First-principles data

With HSE06, we obtain for the InBSb2(11-20) surface (space group P3m1, No. 156) (6.1 Å film) a calculated bandgap of 0.40 eV.
With HSE06, we obtain for Pd_Pt in Al6PtSr (space group P4/mmm, No. 123) (1 in 4) a substitution energy E_sub of 0.82 eV.
Calculations on Ni5Sc4La (space group P4/mmm, No. 123) with r2SCAN yield a cell length a of 3.205 Å, a lattice constant c of 16.25 Å, a density of 6.091 g/cm^3, a mean NN distance of 2.734 Å and an average nearest-neighbor distance around La (CN = 14) of 3.180 Å.
Calculations on Al6NiCu2Co3 (space group Pm, No. 6) with PBEsol (remark: doubtful) yield an average DOS within approximately ±0.4 eV of the Fermi level of 0.486 states/eV per atom.
Calculations on a neutral In vacancy (site 2 of 6) in In6GaAlP8 (space group R3m) (48-atom cell) with PBEsol (remark: doubtful) yield a calculated largest energy gap near the Fermi level of 0.310 eV.
Calculations on the GaNi2La2(100) surface (space group P4/mbm, No. 127) (10.8 Å film) with r²SCAN+rVV10 yield a work function Φ of 2.61 eV.
With HSE06, we obtain for the MgRa2F6(100) surface (space group I4/mmm, No. 139) (4.1 Å film) a calculated Eg (direct) of 7.917 eV.
Calculations on Pb7S2Se2Te3 (space group P-1) with PBEsol (remark: doubtful: it relaxed to a cell whose proportions differ from the given one's by over 8%) yield a B0 of 50 GPa.
With HSE06, we obtain for the Ru2LaGeP(100) surface (space group I4mm, No. 107) (4.1 Å film) (remark: doubtful) an average DOS within approximately ±0.2 eV of the Fermi level of 0.571 states/eV per atom.
With r2SCAN, we obtain for the Sn3Cu2Au(11-20) surface (space group R-3, No. 148) (10.9 Å film) a calculated bandgap of 0.00 eV.
Calculations on As substituting for Se in BeSe (space group P-3m1) (1 in 18) with rVV10 (remark: doubtful: the moment doesn't fit the electron count, so bands are partly filled on this k-mesh) yield a net μ_spin per cell of 0.554 Bohr magnetons and a maximum spin magnetic moment on a single atom of 0.093 Bohr magnetons.
Calculations on Sn substituting for Si (site 6 of 7) in Si7C3Ge4 (space group P1) (1 in 14) with mBEEF yield an average DOS within approximately ±0.4 eV of the Fermi level of 0.049 states/eV per atom.
Calculations on a sheet of RuSe2 (space group C2/m) (1 layer) with PET-OMat-S (machine-learned potential) (remark: doubtful: it includes the strain energy of another functional's geometry) yield a heat of formation of -0.33 eV per atom.
Calculations on MnTe2 (space group P-3m1, No. 164) with HSE06 yield a net spin moment of 1.04 Bohr magnetons per atom.
Calculations on ordered CaRu2BSn1.5Si0.5 (space group I4mm, No. 107) with PBEsol yield a heat of formation of -0.40 eV per atom.
With PET-MAD-S 1.6 (machine-learned potential), we obtain for V4Rh (space group C2/m) a heat of formation of -0.25 eV per atom.
Calculations on the AlAu2Ca(100) surface (space group Pnma, No. 62) (3.7 Å film) with LDA (remark: doubtful) yield an average DOS within approximately ±0.2 eV of the Fermi level of 0.580 states/eV per atom.
With BEEF-vdW, we obtain for Ga5NiU (space group P4/mmm, No. 123) (remark: not the ground state) an average DOS within approximately ±0.4 eV of the Fermi level of 0.871 states/eV per atom, a near-EF spin polarization of 40.24 % and a maximum spin magnetic moment on a single atom of 1.610 Bohr magnetons.
With PBEsol, we obtain for CdHg5Se6 (space group P31m) a heat of formation of -0.25 eV per atom.
Calculations on NiVGe (space group Pnma, No. 62) with PBEsol+DMFT yield a max. long-lived d moment (PM state) of 0.423 Bohr magnetons, a largest instantaneous d-electron local moment of 1.974 Bohr magnetons and a quasiparticle mass renormalisation of 1.431.
With r²SCAN+rVV10+SOC, we obtain for Pd_Pt in Al2Pt2Ba (space group I4/mmm, No. 139) (25% Pd) an average DOS within approximately ±0.4 eV of the Fermi level of 0.457 states/eV per atom.
With PBEsol, we obtain for IrNiO4 (space group I41md) a lowest ω_opt(Γ) (< 0 if imaginary) of 83.04 cm^-1.
With PET-MAD-S 1.6 (machine-learned potential), we obtain for PdSr2 (space group I4/mcm, No. 140) a B0 of 29 GPa.
With r2SCAN, we obtain for a neutral Cl-on-Ni antisite in Fr2NiCl6 (space group Fm-3m) (36-atom cell) a calculated largest energy gap near the Fermi level of 0.799 eV and a calculated ε(lowest unoccupied) − ε(highest occupied) of 0.000 eV.